NaLi3S6 (space group Cm) was studied in rSCAN (remark: doubtful: it includes the strain energy of another functional's geometry), where its excess enthalpy over a mechanical mixture of Cmc21 Na₂S₃ and Cmc21 Li₂S₃ equals 3.934 meV/atom.